Simulation summary

dissociative electron ionisation of an isolated MoHF$_5$ molecule giving neutral MoF$_5$, H⁺ and 2 outgoing electrons / r²SCAN-D4//ωB97X-D3(BJ) (remark: not checked against measurements) / minimum energy thermochemically required for the reaction at 0 K: 15.00 eV
pair of neutral Cr and Kr atoms in vacuum, lowest-energy spin-unrestricted solution found / scalar-relativistic PBE0 (remark: unlike r2SCAN's) / number of unpaired electrons (n$_α$ − n$_β$) at r = 0.25 Å: 0.00 / number of unpaired electrons (n$_α$ − n$_β$) at r = 1.8 Å: 4
zincblende GaP, La incorporated on the Ga sublattice (La$_\text{Ga}$), uncharged defects, concentration 1×10^20 cm^-3 / r²SCAN + T-matrix and Boltzmann transport (remark: this method missed its lab check; rough, as an atom is too loosely held to be harmonic) / avg. phonon-defect relaxation rate 1/τ$_{def}$ (f = 0.5 THz): 0.33 ns⁻¹ / avg. phonon-defect relaxation rate 1/τ$_{def}$ (f = 1 THz): 360 ns⁻¹ / avg. phonon-defect relaxation rate 1/τ$_{def}$ (f = 1.5 THz): 24 ns⁻¹ / avg. phonon-defect relaxation rate 1/τ$_{def}$ (f = 2 THz): 38 ns⁻¹ / avg. phonon-defect relaxation rate 1/τ$_{def}$ (f = 3 THz): 79 ns⁻¹
amorphous gallium zinc oxide (Ga:Zn = 1:5 in atomic ratio) with interstitial hydrogen, averaged over sites / HSE06 (remark: a learned potential made the glass; not checked against measurements; the RPA puts such levels lower in energy) / (+1/-1) transition level below the conduction band minimum (only hydride configurations counted for charge -1): -0.52 eV
Na$_2$In (C222$_1$), geometry optimized at the r²SCAN level, axis convention a < c < b / PBEsol + Boltzmann transport with a constant mean free path (remark: not checked against measurements; its Fermi surface is small, so slight doping could change this greatly) / [ρ(B) − ρ(0)]/ρ(0) (orbital, B ⊥ J, mean of three axes, Bλ = 100 T nm): 4.6 % / [ρ(B) − ρ(0)]/ρ(0) (orbital, B ⊥ J, mean of three axes, Bλ = 1000 T nm): 170 % / longitudinal orbital MR (three-axis average, field × mean free path = 100 T nm): 1.4 % / longitudinal orbital MR (three-axis average, field × mean free path = 1000 T nm): 14 %
2H-WSe2 (P63/mmc), Ir on W's site, with the pure elements as reservoirs / r²SCAN+rVV10 with HSE06 band edges (remark: not checked against measurements) / E$_{form}$ (E$_F$ at midgap): 3.28 eV / q minimizing the formation energy E$_f$(q) at E$_F$ = E$_g$/2 above the VBM: 0.00 e
Ni on Se's site in free-standing monolayer 2H-MoSe2 / rev-vdW-DF2 (remark: a lower bound, as the guest's own compounds aren't counted; not checked against measurements) / neutral dopant formation energy in Mo-rich conditions with fcc Ni as the dopant reference: 2.14 eV / neutral dopant formation energy in Se-rich conditions with fcc Ni as the dopant reference: 3.07 eV
pair of neutral Co and Nb atoms in vacuum, lowest-energy spin-unrestricted solution found / scalar-relativistic PBE0 (remark: unlike r2SCAN's) / number of unpaired electrons (n$_α$ − n$_β$) at r = 1.1 Å: 2 / number of unpaired electrons (n$_α$ − n$_β$) at r = 1.2 Å: 2
ligand exchange between [Sb(HO$_2$)(OH)$_5$]⁻ and H$_2$O$_2$ yielding [Sb(HO$_2$)$_2$(OH)$_4$]⁻ and H$_2$O in aqueous solution, ligand, in any protonation state: peroxide / PBE0-D3(BJ)/SMD//B3LYP-D4 with 12 explicit outer waters (remark: not checked against measurements, and ωB97M-V/SMD's mean absolute error on binding constants is 1.8 log units) / log K value for the reaction at 25 °C: 1.1
a-SiO$_2$ terminated by OH at an areal density of 4.1 nm⁻², band of the antisymmetric C-H stretch of CH3 bonded to C (5 modes per cell) at the reacting site before the step O-H* + O-Hf(NEtMe)3* → (O)2Hf(NEtMe)2* + HNEtMe (earlier: Hf(NEtMe)4 binds at O-H and loses NEtMe as HNEtMe), cell area 1.5 nm² / PBEsol (remark: one small patch, and a learned potential made the glass) / mean length of the bonds involved in the stretch: 1.103 angstrom
oxygen vacancy near the a-ZrO$_2$/a-Al$_2$O$_3$ interface, 0.1 Å into the amorphous Al2O3 from interface 1, total charge 0, reaction: the O vacancy + H2 → 2 H on its cations / HSE06 (remark: one path at one site in one model; the H2 is bound to the site; not checked against measurements) / energy of the final state with respect to the neutral site plus free H$_2$: -0.56 eV
CoCp(CO)2 adsorbed on bare Ni(111), coverage 1.20 per nm², intact / r²SCAN+rVV10 / energy cost of deforming the surface to its adsorbed geometry: 0.33 eV / distortion energy of the adsorbate, E$_{dist}$,ads: 2.43 eV / interaction energy of the deformed adsorbate and surface: -5.58 eV / adsorption energy contribution from nonlocal vdW correlation: -0.83 eV
amorphous HfO2 with 6.7 OH per nm², reaction O-H* + SiPh(OMe)3 → O-SiPh(OMe)2* + MeOH (SiPh(OMe)3 = trimethoxy(phenyl)silane), 1.19 nm² cell, gas at 10 Pa / transition-state theory on HSE06-D3(BJ)//r²SCAN+rVV10 (remark: r2SCAN+rVV10 missed its lab check on sticking probabilities; one patch of a glass that a learned potential made; the saddle covers only part of the step) / log10 of the backward rate constant (s⁻¹) at 250 °C: 7.6 / decadic logarithm of the reaction probability per incident molecule at 250 °C: 0.0
reaction Al(N(CH3)2)(CH3)* → Al(N(CH3)2)* + CH3* on Mo(321) / harmonic transition-state theory on r²SCAN+rVV10//rev-vdW-DF2 (remark: the same calculation in rev-vdW-DF2 missed its lab check on barriers) / 200 °C forward rate constant, log10(k/s⁻¹): 11.1 / 300 °C forward rate constant, log10(k/s⁻¹): 11.3 / 400 °C forward rate constant, log10(k/s⁻¹): 11.4 / log10(k$_{rev}$/s⁻¹) at 300 °C, per site at unit coverages: 4.8
dissociation of SiH$_4$* into SiH$_3$* and H* on the Si-terminated TiSi(210) surface (lattice parameters b < c < a) / harmonic transition-state theory on rev-vdW-DF2 (remark: this method missed its lab check on barriers) / 200 °C forward rate constant, log10(k/s⁻¹): 11.2 / 300 °C forward rate constant, log10(k/s⁻¹): 11.6 / 400 °C forward rate constant, log10(k/s⁻¹): 11.9 / log10(k$_{rev}$/s⁻¹) at 300 °C, per site at unit coverages: 10.6 / log10 of the reactive sticking coefficient at 300 °C: 0.0
reaction CH$_3$C(O)CHC(CH$_2$)O* + O* → CH$_2$C(O)CHC(CH$_2$)O* + OH* on the Pt(111) surface / RPBE//rev-vdW-DF2 (remark: the barrier may be too low, as DFT didn't follow the whole path) / barrier height from the separately adsorbed reactants: 1.20 eV
LiRh$_3$ (Imm2), b > c > a / r²SCAN + Boltzmann transport with electron-phonon scattering (remark: this method missed its lab check) / ρ$_{ph}$ along the a axis at 295 K: 7.51 μΩ·cm / electron-phonon resistivity at 295 K along [010]: 18.5 μΩ·cm / ρ$_{ph}$ along the c axis at 295 K: 12.0 μΩ·cm / 295 K lattice-scattering resistivity ρ$_{ph}$ (harmonic mean over the three principal axes): 11.1 μΩ·cm / electron mean free path at 295 K, ρλ/ρ$_{ph}$: 5.75 nm
β-Si$_3$N$_4$(0001) carrying NH$_2$ at 6.0 per nm² and NH at 6.0 per nm², with 0.7 NH$_2$ per nm² converted to F, reaction NH2(surface) + 1/2 F2(g) → F(surface) + 1/2 N2(g) + H2(g), 1.50 nm² surface cell / r²SCAN+rVV10 (remark: not checked against measurements) / mean energy change of the reaction on going from zero to this coverage: -2.86 eV
N on O's site in amorphous InGaZnO4, at an O site originally bonded to Ga at 1.83 Å, In at 2.11 Å, In at 2.18 Å, In at 2.27 Å / HISS (remark: a learned potential made the glass; not checked against measurements, and a related check on crystals missed; one site in one model) / O-vacancy filling reaction energy vs. ½N$_2$ (q$_{empty}$ = 0, q$_{filled}$ = -1, E$_F$ at CBM, favorable below zero): -0.59 eV / O-vacancy filling reaction energy vs. ½N$_2$ (q$_{empty}$ = +2, q$_{filled}$ = -1, E$_F$ at CBM, favorable below zero): -1.90 eV
amorphous In-Ga-Zn oxide (In:Ga:Zn = 10:1:1), In atom (bonded to 5 O; 2.14 Å from the defect) at an O vacancy (charge +2; the missing O was bonded to 4 In; nearest metals In at 2.1 Å, In at 2.4 Å, In at 2.6 Å, In at 2.6 Å and Zn at 3.4 Å) / HSE06 on r²SCAN geometries (remark: such values missed their lab check, which had only other elements; a learned potential made the glass) / ¹¹⁵In quadrupole coupling C_Q (eQV_zz/h): 205 MHz
LaAlO$_3$ (perovskite), single-domain I4/mcm film, (001) orientation, biaxial strain of -3%, a ≤ b in pseudocubic notation, fixed cell at 0 K / LDA (remark: not checked against measurements) / average total (electronic + ionic) dielectric constant: 22.2 / static k value in the film thickness direction: 28.0 / static ε$_r$ (E ∥ a): 19.4 / static ε$_r$ along b: 19.4 / static dielectric tensor component ε$_{cc}$: 28.0
t-HfO$_2$ (101) slab in vacuum (P42/nmc, 6 cation layers), Miller indices based on a 3.6 × 3.6 × 5.2 Å unit cell, unpassivated, 1 Ba_Hf + 1 V_O per 45 Å² cell, Ba in the first subsurface cation layer / LDA on r²SCAN+rVV10 geometries (remark: not checked against measurements; the doped film is only metastable) / solution energy (taking up rock-salt BaO and giving off monoclinic HfO2): -0.087 eV per Ba / change in vacuum-level discontinuity on dopant incorporation (surface near the dopants minus remote surface): -0.54 eV
decomposition of CH$_2$N* to CH$_2$* + N* on the Mo/N-terminated (001) surface of β-Mo$_2$N / harmonic transition-state theory on optB88-vdW//rev-vdW-DF2 (remark: the same calculation in rev-vdW-DF2 missed its lab check on barriers) / 200 °C forward rate constant, log10(k/s⁻¹): 0.9 / 300 °C forward rate constant, log10(k/s⁻¹): 3.1 / 400 °C forward rate constant, log10(k/s⁻¹): 4.7 / log10(k$_{rev}$/s⁻¹) at 300 °C, per site at unit coverages: -1.2
ReO$_2$F + O⁻ channel of DEA to gaseous ReO$_3$F / CCSD(T)//ωB97X-D3(BJ) (remark: not checked against measurements; some of this molecule's thresholds have a large triples correction) / minimum energy thermochemically required for the reaction at 0 K: 4.47 eV
cation–anion co-doped tetragonal HfO$_2$ (P42/nmc) with Al on 12.5% of cation sites and F on 6.25% of anion sites, zero stress, one Hf$_{28}$Al$_4$O$_{60}$F$_4$ special quasirandom structure (SQS) / HSE06 (remark: the same calculation in r2SCAN+rVV10 missed its lab check; the tetragonal cell is distorted, and is tetragonal only on average; the cell is held, and may deform if free; functionals disagree widely) / mean static k value at fixed strain: 27.7 / minimum principal value of the static relative permittivity tensor at fixed strain: 17.9 / middle eigenvalue of the static dielectric tensor at fixed strain: 30.1 / largest principal static dielectric constant at fixed strain: 35.1
oxygen vacancy near the a-HfO$_2$/a-Al$_2$O$_3$ interface, 1.9 Å into the amorphous HfO2 from interface 1, total charge +2, reaction: H in the O vacancy + H on a nearby anion → the vacancy + H2 / HSE06 (remark: one path at one site in one model; the reactants have a lower arrangement; not checked against measurements) / forward reaction barrier: 0.73 eV / total-energy change from initial to final state: -1.78 eV
interstitial Co atom in amorphous hydrogenated silicon nitride, a-SiN:H, containing 20 at.% H, average of the lowest-energy sites of the cells / r²SCAN+rVV10 on r²SCAN geometries (remark: not checked against measurements; the glass is a bond-switching model; the guest binds to a flaw of the glass in some cells) / (+2/+1) charge transition level above the VBM: 0.85 eV
B/P co-doped amorphous silica (3 B and 2 P per 14 Si, Si$_{28}$B$_6$P$_4$O$_{75}$ supercell), reaction Si-O + H2O → Si-OH + H-O of one molecule with one Si-O bond, arithmetic mean across 3 typical bonds / rev-vdW-DF2 on r²SCAN+rVV10 geometries (remark: barely checked against measurements; the glass is a bond-switching model; probably about 0.2 eV too low, to judge by coupled cluster on molecules; at some sites a higher saddle may lie on the way; at some sites it includes the molecule's move from another atom, where it may react more easily) / E$_{TS}$ − E(lowest state of the molecule beside the bond): 1.71 eV
gaseous NiHCl, name: chlorohydridonickel / ωB97X-D3(BJ) / mode 1 harmonic frequency (3 modes sorted low to high): 305 cm-1 / mode 2 harmonic frequency (3 modes sorted low to high): 423 cm-1 / mode 3 harmonic frequency (3 modes sorted low to high): 1935 cm-1
gaseous Co(NH2)(chd), name: amido(1,3-cyclohexadiene)cobalt / binary-encounter-Bethe (BEB) theory on Hartree-Fock orbitals with an ωB97M-V threshold (remark: not checked against measurements; its ionization threshold is unsure; Hartree-Fock's electronic state may differ from DFT's; a ground state's spin is unsure) / total electron-impact ionization cross section at 8 eV: 0.146 Å² / total electron-impact ionization cross section at 10 eV: 0.720 Å² / total electron-impact ionization cross section at 12 eV: 1.54 Å² / total electron-impact ionization cross section at 15 eV: 3.19 Å² / total electron-impact ionization cross section at 20 eV: 6.78 Å² / total electron-impact ionization cross section at 30 eV: 12.3 Å²
aqueous conversion of [BiCl2(OH)(H2O)2] (distorted square pyramidal, singlet) to [BiCl2(OH)(H2O)] (seesaw, singlet), any H2O consumed or released counted as liquid water / r²SCAN-D4/SMD//B3LYP-D4 with no outer waters (remark: not checked against measurements) / standard free energy change ΔG° at 25 °C: -2.8 kJ/mol
CHNH$_2$ on the Al/Ir-terminated (110) surface of IrAl / rev-vdW-DF2 (remark: this method missed its lab check) / formation energy relative to CH$_4$(g), NH$_3$(g) and H$_2$(g): 0.68 eV